Simulation summary

With RPBE//rev-vdW-DF2, we obtain for the reaction Rh(acac)(cod)* + O* → Rh(cod)* + CH3C(O)2CHC(CH3)O* on Rh(211) precovered with 7.9 O per nm² (1.78 nm² cell, acac: acetylacetonate, cod: 1,5-cyclooctadiene) (remark: the layer rearranges into a higher form than its reference, and a lower one may exist; the clean surface's value is doubtful; the clean surface was searched harder than the layer; only an estimate, as no saddle converged; it binds differently on the clean surface; the clean surface's cell may differ in width) a transition-state energy relative to that on the clean surface, both referenced to the gas phase of 3.18 eV.
With r²SCAN+rVV10//rev-vdW-DF2, we obtain for loss of an H atom from surface-bound Mo((CH₃)₃CN)2(N(CH₃)₂)2, leaving Mo((CH₃)₃CN)2(CH₃NCH₂)(N(CH₃)₂)* and H* on Mo(321) with a 5.4 Si/nm² precoverage (1.67 nm² cell) (remark: the same calculation in rev-vdW-DF2 missed its lab check on clean surfaces' barriers; the clean surface's value is doubtful) a transition-state energy relative to that on the clean surface, both referenced to the gas phase of 2.16 eV.
With optB88-vdW//rev-vdW-DF2, we obtain for the splitting of surface-bound SiH₃CH₃ into adsorbed SiH₂CH₃ and one hydrogen adatom on the silicon-terminated (111) face of CoSi₂ precovered with 5.4 cobalt atoms per square nanometer (1.12 nm² cell) (remark: the same calculation in rev-vdW-DF2 missed its lab check on clean surfaces' barriers; the saddle has no imaginary mode on a rigid slab; it binds differently on the clean surface) a transition-state energy relative to that on the clean surface, both referenced to the gas phase of -1.90 eV.
With r²SCAN+rVV10//rev-vdW-DF2, we obtain for Si₃H₈(ads) → SiH₃SiH₂SiH₂(ads) + H(ads) on Si-terminated tetragonal MoSi₂(112), N(CH₃)₂-precovered at 4.0 nm⁻² (1.24 nm² cell) (remark: the same calculation in rev-vdW-DF2 missed its lab check on clean surfaces' barriers; it binds differently on the clean surface) a transition-state energy relative to that on the clean surface, both referenced to the gas phase of 0.56 eV.
Calculations on the reaction SiH3CH3* → SiH2CH3* + H* on Si-terminated C54-TiSi2(111) precovered with 3.9 (Cp) per nm² (1.82 nm² cell) with optB88-vdW//rev-vdW-DF2 (remark: the same calculation in rev-vdW-DF2 missed its lab check on clean surfaces' barriers; the layer has a lower arrangement that the search missed; it binds differently on the clean surface; the clean surface's cell may differ in width; the clean surface's value is doubtful) yield a transition-state energy relative to that on the clean surface, both referenced to the gas phase of 0.96 eV.
With optB88-vdW//rev-vdW-DF2, we obtain for the reaction Ni(CH2CHCH2)(Cp)* → Ni(CH2CCH2)(Cp)* + H* on Si-terminated NiSi2(111) precovered with 7.8 Cl per nm² (1.15 nm² cell) (remark: the same calculation in rev-vdW-DF2 missed its lab check on clean surfaces' barriers; the surface itself rearranges; the layer rearranges into a higher form than its reference, and a lower one may exist; it binds differently on the clean surface; the clean surface's value is doubtful) a transition-state energy relative to that on the clean surface, both referenced to the gas phase of 3.05 eV.
Calculations on the step HCOOH* → COOH* + H* on COD-precovered Ru(0001) (1.3 COD/nm²) (1.59 nm² cell, cod: 1,5-cyclooctadiene) with optB88-vdW//rev-vdW-DF2 (remark: the same calculation in rev-vdW-DF2 missed its lab check on clean surfaces' barriers; the clean surface's cell may differ in width) yield a transition-state energy relative to that on the clean surface, both referenced to the gas phase of 0.16 eV.
Calculations on the reaction H2* → 2 H* on Ni/Si-terminated NiSi(111) precovered with 1.9 (EtCp) per nm² (1.54 nm² cell) with RPBE//rev-vdW-DF2 (remark: the clean surface's cell may differ in width; it binds differently on the clean surface) yield a transition-state energy relative to that on the clean surface, both referenced to the gas phase of 0.01 eV.
With optB88-vdW//rev-vdW-DF2, we obtain for the reaction H2* → 2 H* on Al-terminated γ-TiAl(110) precovered with 11.0 Cl per nm² (1.37 nm² cell) (remark: the same calculation in rev-vdW-DF2 missed its lab check on clean surfaces' barriers; the layer has a lower arrangement that the search missed; the barrier may be too high, as the path starts above the reactants' lowest state; the surface itself rearranges; counts from the reactant's rearranged layer; the top may be too high, as its layer is in a higher form than the reactant's; may include a further rebuilding of the surface; the layer is metastable; the saddle is mainly another motion than the bond's breaking; it binds differently on the clean surface) a transition-state energy relative to that on the clean surface, both referenced to the gas phase of 0.81 eV.
With optB88-vdW//rev-vdW-DF2, we obtain for the splitting of surface-bound ScCl₃ into surface-bound ScCl₂ and Cl on the Al/Sc-terminated (111) face of Al₃Sc already carrying 8.6 CH₃ adsorbates per square nanometer (1.16 nm² cell) (remark: the same calculation in rev-vdW-DF2 missed its lab check on clean surfaces' barriers; only an estimate, as no saddle converged; it binds differently on the clean surface) a transition-state energy relative to that on the clean surface, both referenced to the gas phase of 2.42 eV.
With r²SCAN+rVV10//rev-vdW-DF2, we obtain for the reaction Al(N(CH3)2)* → Al* + N(CH3)2* on Al/Rh-terminated RhAl(110) precovered with 5.9 P per nm² (1.01 nm² cell) (remark: the same calculation in rev-vdW-DF2 missed its lab check on clean surfaces' barriers; the barrier may be too high, as the path starts above the reactants' lowest state; the surface itself rearranges) a transition-state energy relative to that on the clean surface, both referenced to the gas phase of -0.40 eV.
With rev-vdW-DF2, we obtain for the decomposition of WOF₄* to WF₄* + O* over silicon-terminated tetragonal WSi₂(112) with preadsorbed iodine (5.6 atoms/nm²) (1.24 nm² cell) (remark: this method missed its lab check on clean surfaces' barriers; the layer has a lower arrangement that the search missed; the surface itself rearranges; the layer rearranges into a higher form than its reference, and a lower one may exist; may include a further rebuilding of the surface; DFT didn't follow the whole path; it binds differently on the clean surface; the clean surface's value is doubtful) a transition-state energy relative to that on the clean surface, both referenced to the gas phase of 1.26 eV.
Calculations on the reaction PtCl2(CO)2* → PtCl2(CO)* + CO* on Si-terminated PtSi(011) (axes b < a < c) precovered with 5.7 Cl per nm² (1.58 nm² cell) with optB88-vdW//rev-vdW-DF2 (remark: the same calculation in rev-vdW-DF2 missed its lab check on clean surfaces' barriers; the saddle has no imaginary mode on a rigid slab; the surface itself rearranges; the layer rearranges into a higher form than its reference, and a lower one may exist; it binds differently on the clean surface; the clean surface's value is doubtful) yield a transition-state energy relative to that on the clean surface, both referenced to the gas phase of 2.27 eV.
Calculations on the reaction AlH3(N(CH3)3)* → AlH2(N(CH3)3)* + H* on Al-terminated θ-CuAl2(001) precovered with 0.5 iPr-amd per nm² (1.83 nm² cell, iPr-amd: N,N'-diisopropylacetamidinate) with optB88-vdW//rev-vdW-DF2 (remark: the same calculation in rev-vdW-DF2 missed its lab check on clean surfaces' barriers; the clean surface's cell may differ in width) yield a transition-state energy relative to that on the clean surface, both referenced to the gas phase of 0.08 eV.
Calculations on the reaction Ir(MeCp)(cod)* → Ir(MeCp)* + cod* on Ir(111) precovered with 5.0 O per nm² (1.61 nm² cell, cod: 1,5-cyclooctadiene) with r²SCAN+rVV10//rev-vdW-DF2 (remark: the same calculation in rev-vdW-DF2 missed its lab check on clean surfaces' barriers; the barrier may be too high, as the path starts above the reactants' lowest state; DFT didn't follow the whole path; the clean surface's value is doubtful) yield a transition-state energy relative to that on the clean surface, both referenced to the gas phase of 0.22 eV.
Calculations on the reaction Ni(acac)2* → Ni(CH3C(O)CC(CH3)O)(acac)* + H* on Al/Ni-terminated NiAl(110) precovered with 3.0 C2H5 per nm² (1.64 nm² cell, acac: acetylacetonate) with RPBE//rev-vdW-DF2 yield a transition-state energy relative to that on the clean surface, both referenced to the gas phase of 0.47 eV.